DFT results

compound  symmetry  case  method  remark  result
cubic AlSc  Pm-3m  Sc randomly substituted for Al, 6.1 per 100 lattice sites, or 12% of the Al sites, atoms at rest, averaged over directions  r2SCAN + Kubo-Greenwood on PBEsol geometries  not checked against measurements; run without spin, though such a defect may be magnetic  ρ0 125 μΩ·cm; concentration-normalised residual resistivity of the defects 20 μΩ cm per % of sites
cubic tantalum mononitride (TaN)  Fm-3m  Cl randomly substituted for N, 2.9 per 100 lattice sites, or 6% of the N sites, atoms at rest, averaged over directions  PBEsol + Kubo-Greenwood  not checked against measurements; may be somewhat high, as the method gives the perfect crystal a resistivity too; the perfect host distorts too; part may come from the host's own distortion  ρ0 69.2 μΩ·cm; concentration-normalised residual resistivity of the defects 24 μΩ cm per % of sites
tetragonal copper dialuminide (CuAl2)  I4/mcm  randomly distributed Al vacancies, 6.2 per 100 lattice sites, or 9% of the Al sites, atoms at rest, averaged over directions  LDA + Kubo-Greenwood on PBEsol geometries  not checked against measurements  ρ0 25.0 μΩ·cm; concentration-normalised residual resistivity of the defects 4.0 μΩ cm per % of sites
trigonal Al3Ni2  P-3m1  Ni randomly substituted for Al, 3.0 per 100 lattice sites, or 5% of the Al sites, atoms at rest, averaged over directions  r2SCAN + Kubo-Greenwood on PBEsol geometries  not checked against measurements; over 15% unsure, as the sampled cells differ  ρ0 41.7 μΩ·cm; concentration-normalised residual resistivity of the defects 14 μΩ cm per % of sites
MoSi2  I4/mmm  randomly placed P atoms on Si sites, 12.2 per 100 lattice sites, or 18% of the Si sites, atoms at rest, averaged over directions  PBEsol + Kubo-Greenwood  not checked against measurements; the extrapolation to zero broadening is over 20% unsure; the host has few or slow carriers, so it may be off severalfold  ρ0 28.6 μΩ·cm; concentration-normalised residual resistivity of the defects 2.4 μΩ cm per % of sites
a-Ta36Si24N40  -  melt-quenched, atoms at rest  LDA + Kubo-Greenwood on PBEsol geometries  the same calculation in r2SCAN missed its lab check on glasses; the true value may be far higher, owing to localization; such Si-rich glasses come out far too low; a learned potential made the glass  ρ_res 310 μΩ·cm
a-Mo3Si  -  melt-quenched, atoms at rest  LDA + Kubo-Greenwood on PBEsol geometries  the same calculation in r2SCAN missed its lab check on glasses; not fully relaxed; a learned potential made the glass  ρ_res 131 μΩ·cm
WSi2  I4/mmm  randomly placed B atoms on Si sites, 5.8 per 100 lattice sites, or 9% of the Si sites, atoms at rest, averaged over directions  r2SCAN + Kubo-Greenwood on PBEsol geometries  not checked against measurements; over 15% unsure, as the sampled cells differ; the extrapolation to zero broadening is over 20% unsure; the host has few or slow carriers, so it may be off severalfold  ρ0 29.0 μΩ·cm; concentration-normalised residual resistivity of the defects 5.0 μΩ cm per % of sites
cubic ruthenium aluminide (RuAl)  Pm-3m  Cl randomly substituted for Ru, 6.1 per 100 lattice sites, or 12% of the Ru sites, atoms at rest, averaged over directions  PBEsol + Kubo-Greenwood  not checked against measurements; many defects may have changed form on relaxing  ρ0 127 μΩ·cm; concentration-normalised residual resistivity of the defects 21 μΩ cm per % of sites
orthorhombic titanium disilicide (TiSi2)  Fddd  C randomly substituted for Si, 2.9 per 100 lattice sites, or 4% of the Si sites, atoms at rest, averaged over directions  PBEsol + Kubo-Greenwood  not checked against measurements  ρ0 29.4 μΩ·cm; concentration-normalised residual resistivity of the defects 10 μΩ cm per % of sites
cubic nickel disilicide (NiSi2)  Fm-3m  B randomly substituted for Si, 12.1 per 100 lattice sites, or 18% of the Si sites, atoms at rest, averaged over directions  r2SCAN + Kubo-Greenwood on PBEsol geometries  not checked against measurements; over 15% unsure, as the sampled cells differ; the extrapolation to zero broadening is over 20% unsure  ρ0 43.0 μΩ·cm; concentration-normalised residual resistivity of the defects 3.6 μΩ cm per % of sites
hexagonal ruthenium metal (Ru)  P63/mmc  randomly distributed N interstitials, 6.2 per 100 lattice sites, atoms at rest, averaged over directions  PBEsol + Kubo-Greenwood  not checked against measurements  ρ0 32.3 μΩ·cm; concentration-normalised residual resistivity of the defects 5.2 μΩ cm per % of sites
cubic titanium mononitride (TiN)  Fm-3m  Al randomly substituted for Ti, 12.0 per 100 lattice sites, or 24% of the Ti sites, atoms at rest, averaged over directions  PBEsol + Kubo-Greenwood  not checked against measurements  ρ0 64.9 μΩ·cm; concentration-normalised residual resistivity of the defects 5.4 μΩ cm per % of sites
ZrSi2  Cmcm  antisite disorder, long-range order parameter 0.89, where 1 is ordered and 0 random, atoms at rest, averaged over directions  r2SCAN + Kubo-Greenwood on PBEsol geometries  not checked against measurements  ρ0 152 μΩ·cm
a-Mo80O20  -  melt-quenched, atoms at rest  r2SCAN + Kubo-Greenwood on PBEsol geometries  this method missed its lab check on glasses; a learned potential made the glass  ρ_res 143 μΩ·cm
cubic tantalum monocarbide (TaC)  Fm-3m  randomly distributed C vacancies, 2.9 per 100 lattice sites, or 6% of the C sites, atoms at rest, averaged over directions  PBEsol + Kubo-Greenwood  not checked against measurements  ρ0 43.0 μΩ·cm; concentration-normalised residual resistivity of the defects 15 μΩ cm per % of sites
a-Al3V  -  melt-quenched, atoms at rest  LDA + Kubo-Greenwood on PBEsol geometries  the same calculation in r2SCAN missed its lab check on glasses; a learned potential made the glass  ρ_res 167 μΩ·cm
Cu  Fm-3m  randomly placed P atoms on Cu sites, 12.0 per 100 lattice sites, atoms at rest, averaged over directions  LDA + Kubo-Greenwood on PBEsol geometries  not checked against measurements  ρ0 63.3 μΩ·cm; concentration-normalised residual resistivity of the defects 5.3 μΩ cm per % of sites
a-TaSi2  -  melt-quenched, atoms at rest  LDA + Kubo-Greenwood on PBEsol geometries  the same calculation in r2SCAN missed its lab check on glasses; such Si-rich glasses come out far too low; a learned potential made the glass  ρ_res 179 μΩ·cm
W  Im-3m  randomly placed interstitial B atoms, 6.0 per 100 lattice sites, atoms at rest, averaged over directions  PBEsol + Kubo-Greenwood  not checked against measurements; spin-orbit coupling, which is left out, would probably raise it  ρ0 37.2 μΩ·cm; concentration-normalised residual resistivity of the defects 6.2 μΩ cm per % of sites
orthorhombic TiAl2  Cmmm  randomly distributed Ti vacancies, 6.2 per 100 lattice sites, or 19% of the Ti sites, atoms at rest, averaged over directions  PBEsol + Kubo-Greenwood  not checked against measurements  ρ0 137 μΩ·cm; concentration-normalised residual resistivity of the defects 22 μΩ cm per % of sites
tetragonal titanium aluminide (TiAl)  P4/mmm  randomly distributed Ti vacancies, 5.9 per 100 lattice sites, or 12% of the Ti sites, atoms at rest, averaged over directions  r2SCAN + Kubo-Greenwood on PBEsol geometries  not checked against measurements; a cell changed shape, which a film might not allow  ρ0 90.4 μΩ·cm; concentration-normalised residual resistivity of the defects 15 μΩ cm per % of sites
cubic iridium (Ir)  Fm-3m  randomly distributed H interstitials, 12.0 per 100 lattice sites, atoms at rest, averaged over directions  LDA + Kubo-Greenwood on PBEsol geometries  not checked against measurements; spin-orbit coupling, which is left out, would probably raise it  ρ0 2.6 μΩ·cm; concentration-normalised residual resistivity of the defects 0.22 μΩ cm per % of sites
cubic scandium trialuminide (Al3Sc)  Pm-3m  randomly distributed N interstitials, 5.8 per 100 lattice sites, atoms at rest, averaged over directions  r2SCAN + Kubo-Greenwood on PBEsol geometries  not checked against measurements  ρ0 75.1 μΩ·cm; concentration-normalised residual resistivity of the defects 13 μΩ cm per % of sites
cubic hafnium mononitride (HfN)  Fm-3m  Al randomly substituted for Hf, 2.9 per 100 lattice sites, or 6% of the Hf sites, atoms at rest, averaged over directions  LDA + Kubo-Greenwood on PBEsol geometries  not checked against measurements  ρ0 11.3 μΩ·cm; concentration-normalised residual resistivity of the defects 3.9 μΩ cm per % of sites
cubic purple gold (AuAl2)  Fm-3m  randomly distributed Al vacancies, 5.8 per 100 lattice sites, or 9% of the Al sites, atoms at rest, averaged over directions  PBEsol + Kubo-Greenwood  not checked against measurements; spin-orbit coupling, which is left out, would probably raise it  ρ0 37.9 μΩ·cm; concentration-normalised residual resistivity of the defects 6.5 μΩ cm per % of sites
tetragonal dimolybdenum nitride (Mo2N)  I41/amd  Si randomly substituted for Mo, 6.2 per 100 lattice sites, or 9% of the Mo sites, atoms at rest, averaged over directions  PBEsol + Kubo-Greenwood  not checked against measurements; the perfect host distorts too; even the perfect host changes shape in PBEsol, so it may not keep this structure; a cell changed shape, which a film might not allow  ρ0 107 μΩ·cm; concentration-normalised residual resistivity of the defects 17 μΩ cm per % of sites
CoSi2  Fm-3m  randomly placed Co vacancies, 5.8 per 100 lattice sites, or 17% of the Co sites, atoms at rest, averaged over directions  LDA + Kubo-Greenwood on PBEsol geometries  not checked against measurements  ρ0 51.4 μΩ·cm; concentration-normalised residual resistivity of the defects 8.9 μΩ cm per % of sites
cubic titanium monocarbide (TiC)  Fm-3m  O randomly substituted for C, 5.8 per 100 lattice sites, or 12% of the C sites, atoms at rest, averaged over directions  PBEsol + Kubo-Greenwood  not checked against measurements; the extrapolation to zero broadening is over 20% unsure  ρ0 53.1 μΩ·cm; concentration-normalised residual resistivity of the defects 9.2 μΩ cm per % of sites
tetragonal zirconium trialuminide (Al3Zr)  I4/mmm  Al randomly substituted for Zr, D023 structure, 5.8 per 100 lattice sites, or 23% of the Zr sites, atoms at rest, averaged over directions  r2SCAN + Kubo-Greenwood on PBEsol geometries  not checked against measurements  ρ0 103 μΩ·cm; concentration-normalised residual resistivity of the defects 18 μΩ cm per % of sites
hexagonal cobalt (Co)  P63/mmc  P randomly substituted for Co, 3.1 per 100 lattice sites, begun with parallel moments, atoms at rest, averaged over directions, two spin channels in parallel  LDA + Kubo-Greenwood on PBEsol geometries  not checked against measurements; spin mixing could raise it  ρ0 24.9 μΩ·cm; concentration-normalised residual resistivity of the defects 8.0 μΩ cm per % of sites
cubic AlIr  Pm-3m  anti-site disordering, long-range order parameter 0.75, where 1 is ordered and 0 random, atoms at rest, averaged over directions  r2SCAN + Kubo-Greenwood on PBEsol geometries  not checked against measurements; spin-orbit coupling, which is left out, would probably raise it; a cell changed shape, which a film might not allow  ρ0 230 μΩ·cm